With harmonic transition-state theory on r2SCAN+rVV10//rev-vdW-DF2, we obtain for the reaction N2H4* → NH2NH* + H* on Ru(0001) precovered with 1.9 (MeCp) per nm² (1.59 nm² cell) (remark: the same calculation in rev-vdW-DF2 missed its lab check on clean surfaces' barriers) a log10 of the forward rate constant in s⁻¹ at 200 °C of 7.8, a log10 of the forward rate constant in s⁻¹ at 300 °C of 8.6, a log10 of the forward rate constant in s⁻¹ at 400 °C of 9.3 and a common logarithm of the rate constant of the back reaction in s⁻¹ per site, at 300 °C and unit coverages of -0.9.
With harmonic transition-state theory on optB88-vdW//rev-vdW-DF2, we obtain for the dissociation of adsorbed SiF₄ into adsorbed SiF₃ and adsorbed F on the Si-terminated (021) surface of ZrSi₂ (c < a < b setting) (remark: the same calculation in rev-vdW-DF2 missed its lab check on barriers; DFT didn't follow the whole path) a log10 of the forward rate constant in s⁻¹ at 200 °C of 9.1, a log10 of the forward rate constant in s⁻¹ at 300 °C of 9.5, a log10 of the forward rate constant in s⁻¹ at 400 °C of 9.8, a common logarithm of the rate constant of the back reaction in s⁻¹ per site, at 300 °C and unit coverages of 3.1 and a log₁₀ of the surface reaction probability per collision from the gas phase at 300 °C of -3.2.
With harmonic transition-state theory on RPBE//rev-vdW-DF2, we obtain for the reaction Hf(CpH)Cl* → HfCl* + CpH* on Hf/N-terminated HfN(100) (remark: DFT didn't follow the whole path) a log10 of the forward rate constant in s⁻¹ at 200 °C of -6.8, a log10 of the forward rate constant in s⁻¹ at 300 °C of -3.4, a log10 of the forward rate constant in s⁻¹ at 400 °C of -1.0 and a common logarithm of the rate constant of the back reaction in s⁻¹ per site, at 300 °C and unit coverages of 7.7.
With harmonic transition-state theory on r2SCAN+rVV10//rev-vdW-DF2, we obtain for CH₃C(CH₃)N* → CH₃C(CH₂)N* + H* on Al/Cu-terminated θ-CuAl₂(101) (remark: the same calculation in rev-vdW-DF2 missed its lab check on barriers) a log10 of the forward rate constant in s⁻¹ at 200 °C of 2.1, a log10 of the forward rate constant in s⁻¹ at 300 °C of 3.8, a log10 of the forward rate constant in s⁻¹ at 400 °C of 5.0 and a common logarithm of the rate constant of the back reaction in s⁻¹ per site, at 300 °C and unit coverages of 5.8.
With harmonic transition-state theory on optB88-vdW//rev-vdW-DF2, we obtain for the reaction AlCl* → Al* + Cl* on Al/Rh-terminated RhAl(110) precovered with 4.9 AlCl per nm² (A = 1.01 nm²) (remark: the same calculation in rev-vdW-DF2 missed its lab check on clean surfaces' barriers; the barrier may be too high, as the path starts above the reactants' lowest state) a log10 of the forward rate constant in s⁻¹ at 200 °C of -7.2, a log10 of the forward rate constant in s⁻¹ at 300 °C of -3.8 and a log10 of the forward rate constant in s⁻¹ at 400 °C of -1.5.
With harmonic transition-state theory on optB88-vdW//rev-vdW-DF2, we obtain for the reaction SiF3* → SiF2* + F* on Ir(100) (remark: the same calculation in rev-vdW-DF2 missed its lab check on barriers) a log10 of the forward rate constant in s⁻¹ at 200 °C of -0.9, a log10 of the forward rate constant in s⁻¹ at 300 °C of 1.4, a log10 of the forward rate constant in s⁻¹ at 400 °C of 3.1 and a common logarithm of the rate constant of the back reaction in s⁻¹ per site, at 300 °C and unit coverages of 8.5.
Calculations on the reaction Rh(hfac)(CO)2* → Rh(hfac)(CO)* + CO* on Rh(111) precovered with 10.2 Si per nm² (1.57 nm² cell, hfac: hexafluoroacetylacetonate) with harmonic transition-state theory on optB88-vdW//rev-vdW-DF2 (remark: the same calculation in rev-vdW-DF2 missed its lab check on clean surfaces' barriers; the surface itself rearranges; the barrier may be too high, as the path starts above the reactants' lowest state; may be too fast, as any rise to the separated fragments isn't counted) yield a log10 of the forward rate constant in s⁻¹ at 200 °C of 1.4, a log10 of the forward rate constant in s⁻¹ at 300 °C of 3.7 and a log10 of the forward rate constant in s⁻¹ at 400 °C of 5.3.
With harmonic transition-state theory on rev-vdW-DF2, we obtain for the reaction TaCp(CO)2* → Ta(CO)2* + (Cp)* on N-terminated ε-TaN(10-11) (remark: this method missed its lab check on barriers; a pose with a barely broken bond is lower; a much lower path may exist) a log10 of the forward rate constant in s⁻¹ at 200 °C of 2.1, a log10 of the forward rate constant in s⁻¹ at 300 °C of 4.1 and a log10 of the forward rate constant in s⁻¹ at 400 °C of 5.4.
Calculations on the reaction MoO2Cl2* → MoO2Cl* + Cl* on Si-terminated tetragonal MoSi2(112) precovered with 6.5 CH3 per nm² (1.24 nm² cell) with harmonic transition-state theory on optB88-vdW//rev-vdW-DF2 (remark: the same calculation in rev-vdW-DF2 missed its lab check on clean surfaces' barriers; the surface itself rearranges; the layer rearranges into a higher form than its reference, and a lower one may exist; it may split as it lands; the layer has a lower arrangement that the search missed; may include a further rebuilding of the surface; may be too fast, as any rise to the separated fragments isn't counted) yield a log10 of the forward rate constant in s⁻¹ at 200 °C of 11.2, a log10 of the forward rate constant in s⁻¹ at 300 °C of 11.4 and a log10 of the forward rate constant in s⁻¹ at 400 °C of 11.6.
With harmonic transition-state theory on r2SCAN+rVV10//rev-vdW-DF2, we obtain for the reaction HBr* → Br* + H* on Sc/Si-terminated ScSi(010) (axes c < a < b) (remark: the same calculation in rev-vdW-DF2 missed its lab check on barriers; the saddle is mainly another motion than the bond's breaking) a log10 of the forward rate constant in s⁻¹ at 200 °C of 12.3, a log10 of the forward rate constant in s⁻¹ at 300 °C of 12.3, a log10 of the forward rate constant in s⁻¹ at 400 °C of 12.3, a common logarithm of the rate constant of the back reaction in s⁻¹ per site, at 300 °C and unit coverages of -11.9 and a log₁₀ of the surface reaction probability per collision from the gas phase at 300 °C of 0.0.
With harmonic transition-state theory on rev-vdW-DF2, we obtain for the reaction Al(Me-amd)(CH3)2* → Al(CH3)2* + Me-amd* on Co(0001) (Me-amd: N,N'-dimethylacetamidinate) (remark: this method missed its lab check on barriers) a log10 of the forward rate constant in s⁻¹ at 200 °C of 10.4, a log10 of the forward rate constant in s⁻¹ at 300 °C of 10.9, a log10 of the forward rate constant in s⁻¹ at 400 °C of 11.3, a common logarithm of the rate constant of the back reaction in s⁻¹ per site, at 300 °C and unit coverages of 11.8 and a log₁₀ of the surface reaction probability per collision from the gas phase at 300 °C of 0.0.
Calculations on TaCl₅* → TaCl₄* + Cl* on I-precovered, Al-terminated Al₃Ta(110) (4.3 I/nm²) (A = 1.4 nm²) with harmonic transition-state theory on optB88-vdW//rev-vdW-DF2 (remark: the same calculation in rev-vdW-DF2 missed its lab check on clean surfaces' barriers) yield a log10 of the forward rate constant in s⁻¹ at 200 °C of 6.9, a log10 of the forward rate constant in s⁻¹ at 300 °C of 7.9 and a log10 of the forward rate constant in s⁻¹ at 400 °C of 8.6.
With harmonic transition-state theory on RPBE//rev-vdW-DF2, we obtain for the dissociation of adsorbed SiHCl₃ into adsorbed SiCl₃ and H on Ni/Si-terminated NiSi(111) with 7.8 preadsorbed Ni atoms per nm² (A = 1.16 nm²) (remark: an adsorbed state may be short-lived; it may split as it lands; no saddle, as the path falls straight to the products; may be too fast, as any rise to the separated fragments isn't counted) a log10 of the forward rate constant in s⁻¹ at 200 °C of 10.8, a log10 of the forward rate constant in s⁻¹ at 300 °C of 11.1 and a log10 of the forward rate constant in s⁻¹ at 400 °C of 11.3.
With harmonic transition-state theory on optB88-vdW//rev-vdW-DF2, we obtain for *Ti(CH₃)₂ → *Ti(CH₂)(CH₃) + *H on the Si/Ti-terminated Ti₅Si₃(0001) facet (remark: the same calculation in rev-vdW-DF2 missed its lab check on barriers; the program warned about an electronic state) a log10 of the forward rate constant in s⁻¹ at 200 °C of 6.6, a log10 of the forward rate constant in s⁻¹ at 300 °C of 7.7, a log10 of the forward rate constant in s⁻¹ at 400 °C of 8.5 and a common logarithm of the rate constant of the back reaction in s⁻¹ per site, at 300 °C and unit coverages of -0.1.
Calculations on the reaction MoF5* → MoF4* + F* on Mo(110) precovered with 10.7 H per nm² (1.12 nm² cell) with harmonic transition-state theory on rev-vdW-DF2 (remark: this method missed its lab check on clean surfaces' barriers; an adsorbed state may be short-lived; may be too fast, as any rise to the separated fragments isn't counted) yield a log10 of the forward rate constant in s⁻¹ at 200 °C of 10.7, a log10 of the forward rate constant in s⁻¹ at 300 °C of 11.0 and a log10 of the forward rate constant in s⁻¹ at 400 °C of 11.3.
With harmonic transition-state theory on RPBE//rev-vdW-DF2, we obtain for the elementary step W(cyclo[CCHCHCHCHCH])(C₆H₆)(ads) → W(C₆H₆)(ads) + cyclo[CCHCHCHCHCH](ads) on the W(110) surface (remark: an adsorbate's ring lies on the surface, and has nearly left its metal) a log10 of the forward rate constant in s⁻¹ at 200 °C of 7.8, a log10 of the forward rate constant in s⁻¹ at 300 °C of 8.9, a log10 of the forward rate constant in s⁻¹ at 400 °C of 9.6 and a common logarithm of the rate constant of the back reaction in s⁻¹ per site, at 300 °C and unit coverages of 11.1.
With harmonic transition-state theory on RPBE//rev-vdW-DF2, we obtain for the elementary step H₂O* + Cl* → HCl* + OH* on Al/Ru-terminated RuAl(110) a base-10 logarithm of the per-site forward rate constant in s⁻¹ at 200 °C and unit coverages of 2.4, a base-10 logarithm of the per-site forward rate constant in s⁻¹ at 300 °C and unit coverages of 4.2, a base-10 logarithm of the per-site forward rate constant in s⁻¹ at 400 °C and unit coverages of 5.5 and a common logarithm of the rate constant of the back reaction in s⁻¹ per site, at 300 °C and unit coverages of 10.6.
Calculations on the reaction Hf(CH₃)* + H* → Hf* + CH₄* on Si-terminated HfSi(210) (axes b < c < a) with harmonic transition-state theory on RPBE//rev-vdW-DF2 (remark: the saddle is only one stage's, and another may be higher; a lower minimum lies just before the saddle; DFT didn't follow the whole path) yield a base-10 logarithm of the per-site forward rate constant in s⁻¹ at 200 °C and unit coverages of 7.3, a base-10 logarithm of the per-site forward rate constant in s⁻¹ at 300 °C and unit coverages of 8.5 and a base-10 logarithm of the per-site forward rate constant in s⁻¹ at 400 °C and unit coverages of 9.3.
With harmonic transition-state theory on RPBE//rev-vdW-DF2, we obtain for CH₂C(O)CHCHCHC(ads) → CH₂C(O)CCHCHC(ads) + H(ads) on the Pt(111) surface a log10 of the forward rate constant in s⁻¹ at 200 °C of 11.7, a log10 of the forward rate constant in s⁻¹ at 300 °C of 12.1, a log10 of the forward rate constant in s⁻¹ at 400 °C of 12.4 and a common logarithm of the rate constant of the back reaction in s⁻¹ per site, at 300 °C and unit coverages of 9.9.
Calculations on the reaction Al(iPr-amd)Cl* → AlCl* + iPr-amd* on Al-terminated Ni2Al3(10-11) (iPr-amd: N,N'-diisopropylacetamidinate) with harmonic transition-state theory on rev-vdW-DF2 (remark: this method missed its lab check on barriers) yield a log10 of the forward rate constant in s⁻¹ at 200 °C of 1.1, a log10 of the forward rate constant in s⁻¹ at 300 °C of 3.4, a log10 of the forward rate constant in s⁻¹ at 400 °C of 5.0 and a common logarithm of the rate constant of the back reaction in s⁻¹ per site, at 300 °C and unit coverages of 1.1.
With harmonic transition-state theory on rev-vdW-DF2, we obtain for dissociation of adsorbed SiCl₂N(CH₃)₂ into SiClN(CH₃)₂* and Cl* on Si-terminated Mo₅Si₃(110) (remark: this method missed its lab check on barriers) a log10 of the forward rate constant in s⁻¹ at 200 °C of 8.4, a log10 of the forward rate constant in s⁻¹ at 300 °C of 9.2, a log10 of the forward rate constant in s⁻¹ at 400 °C of 9.9 and a common logarithm of the rate constant of the back reaction in s⁻¹ per site, at 300 °C and unit coverages of 2.9.
With harmonic transition-state theory on RPBE//rev-vdW-DF2, we obtain for Ni(CH₂CHCH₂)₂* ⟶ Ni(CH₂CHCH₂)* + CH₂CHCH₂* on Al/Ni-terminated NiAl(110) with a CH₃ areal density of 6.4 per nm² (A = 0.94 nm²) (remark: the barrier may be far too high, as the path may not begin at the reactant's lowest pose; the layer rearranges into a higher form than its reference, and a lower one may exist; may be too fast, as any rise to the separated fragments isn't counted; the reactant is unbound in this method, so this means little) a log10 of the forward rate constant in s⁻¹ at 200 °C of -13.5, a log10 of the forward rate constant in s⁻¹ at 300 °C of -9.1 and a log10 of the forward rate constant in s⁻¹ at 400 °C of -6.0.
Calculations on the reaction SiCl4* → SiCl3* + Cl* on Si-terminated MnP-type RhSi(011) (axes b < a < c) precovered with 3.8 PF3 per nm² (A = 1.58 nm²) with harmonic transition-state theory on r2SCAN+rVV10//rev-vdW-DF2 (remark: the same calculation in rev-vdW-DF2 missed its lab check on clean surfaces' barriers; may be too fast, as any rise to the separated fragments isn't counted) yield a log10 of the forward rate constant in s⁻¹ at 200 °C of -2.8, a log10 of the forward rate constant in s⁻¹ at 300 °C of -0.2, a log10 of the forward rate constant in s⁻¹ at 400 °C of 1.6 and a decadic logarithm of the reactive sticking coefficient at 300 °C in the absence of blocking by the layer of -12.0.
With harmonic transition-state theory on r2SCAN+rVV10//rev-vdW-DF2, we obtain for the reaction SiH3N(CH3)2* → SiH2N(CH3)2* + H* on Ni-terminated δ-Ni2Si(100) (axes b < a < c) precovered with 5.7 Cl per nm² (1.05 nm² cell) (remark: the same calculation in rev-vdW-DF2 missed its lab check on clean surfaces' barriers; the layer rearranges into a higher form than its reference, and a lower one may exist; it may split as it lands; may be too fast, as any rise to the separated fragments isn't counted) a log10 of the forward rate constant in s⁻¹ at 200 °C of 12.7, a log10 of the forward rate constant in s⁻¹ at 300 °C of 12.7 and a log10 of the forward rate constant in s⁻¹ at 400 °C of 12.7.